DFT results

Formula; Symmetry; System; Method; Electronic density of states near the Fermi level (within about 0.4 eV) [states/eV per atom]
Hf6O; P-31c; C substituting for O, 1 in 6; r²SCAN+rVV10; 0.522